Compound & Space group & System & Method & Remark & Result \\
\hline
BN & F$\bar{4}$3m & (Si$_\text{B}$–H$_\text{i}$) defect complex, lowest-energy structure taken separately for each charge & HSE06 & the pair may not be bound; not checked against measurements & (+2/0) charge transition level above the VBM at -1.5% hydrostatic volume change 2.413 eV; (+2/0) charge transition level above the VBM at +1.5% hydrostatic volume change 2.486 eV; (+2/0) transition level above the valence band maximum under -2% biaxial (001) in-plane strain, for the lowest-energy orientation 2.309 eV; (+2/0) transition level above the valence band maximum under +2% biaxial (001) in-plane strain, for the lowest-energy orientation 2.376 eV; (+2/0) charge transition level above the VBM at -1% strain under uniaxial stress along [110], most favorable defect orientation 2.395 eV; (+2/0) charge transition level above the VBM at +1% strain under uniaxial stress along [110], most favorable defect orientation 2.452 eV \\
the gas-phase dissociative ionization e⁻ + CH2FCH=CH2 → allyl + F⁺ + 2 e⁻ & - & parent molecule: 3-fluoropropene, allyl: allyl radical & ωB97M-V//ωB97X-D3(BJ) & - & thermochemical threshold E$_{th}$(0 K) 21.60 eV \\
beta-Ga$_2$O$_3$ & - & N$_\text{O}$ center, 3-coordinate O site, mean O–Ga bond length 1.91 Å, spin-only moments 1 μB (charge +4) and 0 μB (charge +3) & HSE06 & it has rearranged away from the named sites; the same atoms are lower as another defect; one charge is never the lowest (negative U); the spin is unsure; such energies were too low in their lab check & photon energy of vertical emission on electron capture at charge +4, if radiative 1.44 eV \\
cristobalite-like GeSe$_2$ & I$\bar{4}$2d & Mg$_\text{Ge}$ center, atoms exchanged with reservoirs of the pure elements & r2SCAN+rVV10 with HSE06 band edges & not checked against measurements & formation energy ΔE$_f$ with the Fermi level at the center of the bandgap -0.74 eV; stable charge state q at midgap E$_F$ -2 e \\
W(110) with 3.5 Cl per nm² on its terrace & - & etch step *WOCl2 + *Cl → WOCl3(g) (the W is an adatom, and takes Cl from the terrace), 1.13 nm² cell & r2SCAN+rVV10 & not checked against measurements; the open-shell product is less sure; the product is barely a minimum & energy change on desorption of the gaseous product 5.18 eV \\
Gd- and F-doped o-HfO$_2$ (Pca2₁), Gd on 3.12% of cation sites and F on 1.56% of anion sites & - & zero stress, single Hf$_{31}$GdO$_{63}$F SQS cell, homogeneous polarization switching with polar and spacer layers interchanged & r2SCAN+rVV10 & another path to the same state is lower; 4f levels left out & V$_{TS}$ per cation 35.41 Å3; calculated band gap (at the transition state) 5.51 eV \\
the gas-phase dissociative ionization e⁻ + Ge(OH)(OtBu) → Ge(OH) + OtBu⁺ (rearranged) + 2 e⁻ & - & - & B2GP-PLYP-D3(BJ)//ωB97X-D3(BJ) & not checked against measurements & thermochemical threshold E$_{th}$(0 K) 9.95 eV \\
CuAu-type InGaAs$_2$ & - & (Si$_\text{In}$–H$_\text{i}$) defect complex, ordered alloy, lowest-energy configuration for each charge state & DD-r2SCAN & the pair may not be bound; not checked against measurements & V$_{rel}$ (q = +2, E$_F$ = VBM) 3.3 Å3; relaxation volume (charge state +2, electron reservoir at the CBM) 35.2 Å3; gradient of formation energy against tensile biaxial strain, (001) plane, charge +2, p-type limit (E$_F$ at VBM) -104 meV/%; min. dE_f/dε over orientations (uniaxial stress ∥ [100], tetragonal cell, tensile ε > 0, q = +2, E$_F$ = E$_{VBM}$) -69 meV/%; maximum strain derivative of the defect formation energy over orientations, uniaxial tension along [100] of the tetragonal cell, charge state +2, Fermi level at the VBM -34 meV/% \\
4H-SiC & - & (Cl$_\text{C}$–H$_\text{i}$) defect complex, lowest-energy structure taken separately for each charge & HSE06 & not checked against measurements & lowest eigenvalue of the elastic dipole tensor in charge state +2, with the Fermi level at the VBM (positive for lattice expansion) 12.7 eV; middle principal elastic dipole moment at charge +2, Fermi level at VBM (sign convention: positive expands the crystal) 21.5 eV; maximum eigenvalue of the elastic dipole tensor P$_{ij}$ for q = +2 and E$_F$ = E$_{VBM}$ (positive = expansive) 22.8 eV \\
rutile GeO2 & P42/mnm & interstitial H, in the growth that favours it most, with chemical potentials relative to the elements of -0.71 eV for H & r2SCAN with HSE06 band edges & not checked against measurements & formation energy (charge +1, Fermi level at VBM) -1.48 eV; formation energy ΔE$_f$ with the Fermi level at the center of the bandgap 0.40 eV \\
an isolated pair of neutral N and Lu atoms & - & lowest electronic state found, relative to the separate atoms & scalar-relativistic LDA & not checked against measurements & V(r = 0.2 Å) 7929.1 eV; V(r = 0.25 Å) 4815.3 eV; V(r = 0.3 Å) 3126.9 eV; V(r = 0.35 Å) 2099.1 eV; V(r = 0.4 Å) 1443.1 eV; V(r = 0.45 Å) 1018.4 eV \\
the gas-phase reaction ZrH(NMe2)3 → Zr(NMe2)3 + H & - & - & CCSD(T)//PBE0-D3(BJ) & not checked against measurements & bond dissociation enthalpy at 298 K 324.7 kJ/mol \\
porous low-k organosilicate glass (SiCOH) with two methyl groups per three Si atoms (simulated as Si$_{27}$C$_{18}$O$_{45}$H$_{54}$) & - & reaction Si-O + HCl → Si-Cl + H-O of one molecule with one Si-O bond, in the product state after cleavage of one typical Si–O bond (length 1.61 Å, Si–O–Si angle 149°, Si center bound to 4 O, departing O to 2 Si) & r2SCAN+rVV10 & the glass is a bond-switching model & net charge on the attacked Si by Bader partitioning 3.19 e; net Bader charge on the departing O -1.48 e; Bader effective charge of the Cl atom originating from the molecule -0.76 e; Bader charge on the transferred H atom 0.65 e \\
Mo & Im$\bar{3}$m & under uniaxial tension along [221], all other stress components relaxed & r2SCAN & past the first instability in r2SCAN & Cauchy stress at 22.5% tensile strain 33.4 GPa; Cauchy stress at 25% tensile strain 34.2 GPa; Cauchy stress at 27.5% tensile strain 33.2 GPa \\
RP Sr$_3$Ti$_2$O$_7$ & - & (001) film at -3% biaxial strain, space group Ccce, the ideal Ruddlesden-Popper cell's axes a ≤ b & LDA & the same calculation in PBEsol on the r2SCAN+rVV10 structure missed its lab check & electronic dielectric constant along a 5.64; ε$_∞$ (E ∥ b) 5.64; electronic (ion-clamped) permittivity along c 5.21 \\
CdH$_2$ → CdH + H (gas phase) & - & - & ωB97M-V//ωB97X-D3(BJ) & not checked against measurements & bond dissociation energy at 0 K 3.12 eV \\
Σ13 (320)[001] symmetric tilt grain boundary in rutile SnO2 & - & - & HSE06 & from thin grains and few k-points, so it can be tenths of an eV off; may depend on the cell's size & calculated electronic band gap 2.72 eV; energy of the highest occupied state relative to the bulk valence-band top -0.05 eV; lowest unoccupied level relative to the bulk CBM -0.26 eV \\
a-TiO$_2$ (4.1 OH/nm²) & - & reaction [C5H7O2]* + Ru(tmm)(CO)3 → [C5H7O2]Ru(tmm)(CO)2* + CO (Ru(tmm)(CO)3 = tricarbonyl(trimethylenemethane)ruthenium) at a full inhibitor layer of acetylacetone (enol) (bound by Hacac + OH* → C5H7O2* + H2O; 2.0 per nm²), less one molecule per cell,, A = 1.46 nm² per cell & r2SCAN+rVV10 & an unconfirmed saddle; one patch of a glass that a learned potential made & TS bond length of the reacting Ru–O pair 2.84 Å; TS bond length of the reacting Ru–C pair 2.82 Å \\
the reaction cyclo[C(CH(CH3)2)CHCHC(CH3)(O)CHCH]* → cymene* + O* on Ru(10-11) & - & cymene: p-cymene & RPBE//rev-vdW-DF2 & - & activation energy from the adsorbed reactant 0.43 eV \\
bare, unpassivated amorphous InGaZnO$_4$ & - & C atom (bonded to 2 H, O and C) of intact adsorbed EtOH, 0.86 nm⁻² coverage & r2SCAN ΔSCF on r2SCAN+rVV10 geometries & not checked against measurements; one small patch, and a learned potential made the glass & core-level C 1s binding-energy shift (relative to C bonded to 2 H, O and C in gaseous EtOH) 0.36 eV; initial-state part of the C 1s shift (relative to C bonded to 2 H, O and C in gaseous EtOH) 1.59 eV; final-state (screening) part of the C 1s shift (relative to C bonded to 2 H, O and C in gaseous EtOH) -1.23 eV \\
TiCl4 adsorbed on fluorinated bixbyite Y2O3(111), with 3.1 bridging F per nm² & - & coverage 0.52 per nm², intact & RPA@PBEsol//r2SCAN+rVV10 & not checked against measurements; partly dissociated, with a bond stretched by over 18%; a bond of the surface opens & E$_{ad}$ (negative values indicate attraction to the surface) -2.58 eV \\
Ti(NH)F$_2$*-to-Ti(HF)NF* step over the N/Ti-terminated TiN(100) facet & - & - & rev-vdW-DF2 & this method missed its lab check & activation energy from the adsorbed reactant 2.85 eV \\
monoclinic ZrO$_2$ & - & Sn$_\text{i}$ center, in the most stable geometry along its diffusion pathway & DD-r2SCAN & not checked against measurements & lowest eigenvalue of the elastic dipole tensor in charge state +4, with the Fermi level at the VBM (positive for lattice expansion) 3.6 eV; middle principal elastic dipole moment at charge +4, Fermi level at VBM (sign convention: positive expands the crystal) 22.0 eV; maximum eigenvalue of the elastic dipole tensor P$_{ij}$ for q = +4 and E$_F$ = E$_{VBM}$ (positive = expansive) 34.9 eV \\
amorphous phase of In-Ga-Zn-O with 4:2:3 cation stoichiometry & - & Zn atom (bonded to 4 O; 3.90 Å from the defect) at an O vacancy (charge 0; the missing O was bonded to 3 In and 1 Zn; nearest metals In at 1.8 Å, Zn at 1.8 Å, In at 2.5 Å, In at 3.1 Å and Zn at 3.6 Å) & r2SCAN & such values missed their lab check; a learned potential made the glass & nuclear quadrupole coupling constant C_Q of ⁶⁷Zn -20.3 MHz; quadrupolar asymmetry parameter η$_Q$ 0.64 \\